Calculated properties

gas-phase dissociative ionization e⁻ + AlH3(NEtMe2) → AlH3 + NEtMe2⁺ + 2 e⁻
functional: r²SCAN-D4//ωB97X-D3(BJ)
remark: not checked against measurements
thermodynamic energy threshold E_thr at 0 K: 8.71 eV

isolated neutral Mn–Ni diatomic system, spin-polarized (unrestricted), lowest state found
functional: scalar-relativistic MP2
remark: less sure, as one determinant describes the pair poorly; unlike r2SCAN's
net unpaired electron count at an internuclear distance of 0.5 Å: 5
net unpaired electron count at an internuclear distance of 1.8 Å: 7

SiO2(0001) (α-quartz, 9.7 geminal SiOH/nm²), etch step (*O)SiCl3 + HF(g) → *OH + SiCl3F(g) (HF breaking the last Si-O back bond; once the site has reacted with 1 HCl), 1.44 nm² surface cell
functional: r²SCAN+rVV10
remark: not checked against measurements
adsorption energy of the pre-reaction complex (negative if exothermic): -0.48 eV
overall reaction energy (isolated reactants to isolated products): -0.44 eV
reaction energy from separated reactants to adsorbed products: -0.94 eV
E_des of the gaseous product: 0.50 eV

Ir-for-W substitution in amorphous WSi2, mean across local environments, one per site
functional: PBEsol on r²SCAN geometries
remark: not checked against measurements; a learned potential made the glass
substitutional defect formation energy (bulk Ir and bulk W reservoirs): -0.59 eV

gas-phase reaction SiH2 → SiH + H
functional: PBE0-D3(BJ)
BDE_298: 305.2 kJ mol⁻¹
ΔrS(298 K, 1 bar): 105 J/(mol K)

Pca2_1 HfO2 (001) slab in vacuum (6 cation layers), 1 by 2 cell, polar axis c, positive face gains 3 F⁻ and negative face has as many O swapped out for F per 52 Å² cell
functional: r²SCAN+rVV10
remark: not checked against measurements; it may have no barrier to the lower form; only metastable
electron potential energy in vacuum outside the positive polar surface minus that outside the negative one: -0.60 eV

Si3N4/GaN stack with interfaces on the polar GaN faces, mean line of the regular Si atoms inside the amorphous Si3N4 in a stack
functional: PBEsol on HSE06 geometries
remark: one small model of the interface; the frozen core made Si's shifts 12% too large in test molecules
site-to-site standard deviation of the initial-state Si 2p binding energy shift: 0.45 eV

zirconium at the Σ5 (210)[001] symmetric tilt grain boundary in bcc molybdenum, 0.89 nm² per solute atom
functional: DFT-PBEsol
remark: only its sign in r2SCAN was checked against measurements
solute-induced change in the work of separation per solute atom in the Rice-Wang model, lowest-energy site on either fracture surface (negative = embrittling): -0.61 eV

PH3 adsorbed on W(110)-(2×1)-O with 0.5 ML O in threefold hollows, adsorbed without dissociation, 0.88/nm²
functional: r²SCAN+rVV10
remark: at best metastable, as a reacted form is lower in r2SCAN+rVV10
deformation energy of the surface: 0.24 eV
molecular deformation energy on adsorption: 0.08 eV
interaction energy of the strained adsorbate and surface in the distortion/interaction analysis: -1.54 eV
ΔEc,nl on adsorption (nonlocal dispersion term): -0.26 eV
adsorption ΔZPE: 0.10 eV
highest harmonic vibrational frequency of the adsorbate: 2453 1/cm

gas-phase ion-pair formation e⁻ + GeMe3(NEtMe) → GeMe3⁻ + NEtMe⁺ (rearranged) + e⁻
functional: r²SCAN-D4//ωB97X-D3(BJ)
remark: not checked against measurements
thermodynamic energy threshold E_thr at 0 K: 7.13 eV

amorphous Si3N4 with 4.3 NH2 and 4.3 NH per 100 Å² of surface, reaction RuO4 → RuO4* (in which the surface's Si-N bond parts) at a full inhibitor layer of butyltrihydroxysilane (bound by Si(nBu)(OH)3 + NH2* → SiC4H11O3* + NH3; 3.4 per nm²), 1.16 nm² supercell
functional: HSE06-D3(BJ)//r²SCAN+rVV10
remark: not checked against measurements; a structure isn't fully relaxed; from a constrained structure, not a true saddle; its edge-sharing tetrahedra may be unusually reactive; its electronic state is in doubt; one patch of a glass that a learned potential made; the slab has a lower form
transition-state energy relative to the separated reactants: 2.23 eV
transition-state energy relative to the adsorbed state: 2.64 eV
ETS(inhibited) − ETS(uninhibited), each at its best site: 1.68 eV

a free-standing (001) film of 4 cation layers cut from monoclinic (P21/c) ZrO2, with 2 × (O replaced by 2 F) on each face per 27 Å² cell
functional: LDA on r²SCAN+rVV10 geometries
remark: not checked against measurements
surface energy σ (mean of both faces, relative to the crystal and free HF and H2O at 0 K): -1.04 J m⁻²
E_rel w.r.t. bulk monoclinic P21/c, HF(g) and H2O(g) at 0 K: -435.7 meV per cation
reaction energy relative to the bare film per O replaced by 2 F, consuming HF and releasing H2O (negative if favorable): -2.391 eV
size of the vacuum-level shift from one face to the other: 0.01 eV